Calculated properties

r2SCAN + SOC run on AuScS2 in C2/m finished: r2SCAN gap with the coupling = 1.18 eV
r²SCAN run on Zr3Ni6Ga2 in Im-3m finished: volume = 14.1 Å³/atom
r²SCAN run on Ca2YSbO6 in R-3 finished: field gradient Vzz (Sb) = -1.65 ×10²¹ V/m², field gradient's asymmetry (Sb) = 0.00, quadrupole coupling size (Sb) = 21.6 MHz, highest NQR line (Sb) = 6.49 MHz, field gradient Vzz (O) = 6.92 ×10²¹ V/m², field gradient's asymmetry (O) = 0.29
r²SCAN run on KLiMgS2 in C2/m finished: r2SCAN gap without the coupling = 3.60 eV
r²SCAN run on La4Cu2N in C2/m finished: magnetisation = 0.076 T, spin polarisation at Fermi level = -6 %
r2SCAN+U run on Rb3Cu2InF9 in C2/m finished: nearest neighbours (Cu–F) = 1.98 Å, nearest neighbours (In–F) = 2.08 Å, nearest neighbours (Rb–F) = 2.86 Å
r²SCAN run on CeAuGe in P63mc finished: electrons per atom (filled shells, Ge 4s) = 1.4, band centre from the Fermi level (filled shells, Ge 4s) = -8.89 eV, electrons per atom (filled shells, Ge 4p) = 3.2, band centre from the Fermi level (filled shells, Ge 4p) = -2.73 eV
HSE06 run on caesium copper trichloride in P6122 finished: calculated band gap = 2.74 eV; vs experimental value: CsCuCl3 (hexagonal, P6122): optical gap = 2.2 eV (film, 298 K, direct, UV-Vis Tauc plot)
r²SCAN run on RhPd2Au in R-3m finished: log moment slope with log volume = 1.48, hydrostatic bulk modulus = 182 GPa
r²SCAN run on Hf3CoPd2Al3 in P-62m finished: electrons per atom (filled shells, Al 3p) = 2.4, band centre from the Fermi level (filled shells, Al 3p) = -2.95 eV
r2SCAN+rVV10 run on USe2O7 in P-1 finished: mean Bader basin volume (U) = 14.5 Å³, mean Bader basin volume (Se) = 15.8 Å³, mean Bader basin volume (O) = 15.5 Å³
r²SCAN run on V6W2Al in C2/m finished: plasma frequency = 2.65 eV, rms Fermi velocity = 1.91 ×10⁵ m/s, resistivity times mean free path = 14.6 ×10⁻¹⁶ Ω m², lowest plasma frequency = 2.46 eV, highest plasma frequency = 2.81 eV, resistivity times mean free path along best axis = 13.4 ×10⁻¹⁶ Ω m²